{"compound": "(100) TaHfSi surface", "space_group": "P4/nmm", "system": "11.3 Å film", "method": "LDA", "density of electronic states g(E) within roughly 0.2 eV on either side of the Fermi level [states/eV per atom]": 0.729}
{"compound": "Zn2NI", "space_group": "Pnma", "system": "(100) surface, 9.5 Å film", "method": "LDA", "ionization energy [eV]": 6.07}
{"compound": "(100) Tl2HSBr surface", "space_group": "P21/m", "system": "12.0 Å film", "method": "HSE06", "EA [eV]": 2.49}
{"compound": "SnHf4S7Se3", "space_group": "P3m1", "method": "r2SCAN+D3(BJ)", "cell parameter a [angstrom]": 3.676, "lattice constant c [angstrom]": 29.98}
{"compound": "(010) Ga4Sr3 surface", "space_group": "Immm", "system": "7.1 Å film", "method": "PBEsol", "work function φ [eV]": 3.17}
{"compound": "TaTe2H", "space_group": "R3m", "system": "Bi substituting for Te (site 2 of 2), 1 in 32", "method": "r2SCAN+D3(BJ)", "net spin magnetic moment per cell [μB]": 1, "largest atomic spin magnetic moment [μB]": 0.195}
{"compound": "Hf4C2AsSe", "space_group": "P-6m2", "method": "r2SCAN", "ΔHf [eV atom⁻¹]": -1.24}
{"compound": "ordered Hf0.8Zr0.2SSe", "space_group": "Cm", "system": "arsenic on the selenium site (As_Se) (site 5 of 5), 1 in 10", "method": "r2SCAN+D3(BJ)", "cell parameter a [angstrom]": 13.61, "b lattice parameter [angstrom]": 3.673, "lattice constant c [angstrom]": 14.20, "mean dopant–neighbour distance over the 3 closest atoms [angstrom]": 2.686, "change in average atomic volume [%]": -0.961}
{"compound": "(100) CdLiCsTe2 surface", "space_group": "I-4m2", "system": "9.2 Å film", "method": "r2SCAN+SOC", "remark": "doubtful: it includes the strain energy of another functional's geometry", "E_surf [J m-2]": 0.34}
{"compound": "Ga2S2Te", "space_group": "I41md", "system": "chlorine on the tellurium site (Cl_Te), 1 in 6", "method": "HSE06", "remark": "doubtful", "net spin magnetic moment per cell [μB]": 0.333, "largest atomic spin magnetic moment [μB]": 0.048}
{"compound": "InRbAs", "space_group": "C2/m", "system": "germanium on the indium site (Ge_In), 1 in 12", "method": "HSE06", "remark": "doubtful: it includes the strain energy of another functional's geometry", "substitutional energy [eV]": 1.22}
{"compound": "VCoSi", "space_group": "P63mc", "system": "(11-20) surface, 7.7 Å film", "method": "optB88-vdW", "density of electronic states g(E) within roughly 0.2 eV on either side of the Fermi level [states/eV per atom]": 1.058}
{"compound": "Al2BPAs2", "space_group": "P3m1", "system": "(11-20) surface, 3.7 Å film", "method": "PBEsol", "E_surf [J m-2]": 0.41}
{"compound": "CdCaBaSb2", "space_group": "Cmc21", "system": "mercury on the cadmium site (Hg_Cd), 1 in 6", "method": "HSE06", "calculated max. energy gap near EF [eV]": 0.782, "calculated gap between the highest occupied and lowest unoccupied levels [eV]": 0.782}
{"compound": "LT-hafnium molybdate", "method": "SevenNet-0+D3(BJ) (machine-learned potential)", "Debye temperature derived from elastic moduli [K]": 293.5}
{"compound": "HgAlBSnO6", "space_group": "R3", "method": "RPA@r2SCAN", "remark": "doubtful: the cell and its end members may not have kept one structure", "energy of mixing ΔE_mix (reference states: HgB2SnO6 and HgAl2SnO6, both in space group R-3) [meV atom⁻¹]": 156.3}